At the rev-vdW-DF2 level, the reaction Rh(C2H4)2(Cp)* → Rh(C2H4)(Cp)* + C2H4* on Rh(111) (remark: a lower path, on which other bonds change too, may exist) shows a TS Rh···C distance (bond cleavage) of 2.64 angstrom, an abs(ν_imag) at the TS, rigid slab of 42 1/cm, a net Bader charge of the adsorbate at the transition state of 0.09 e and a ZPE(TS) − ZPE(reactant state) of -0.08 eV.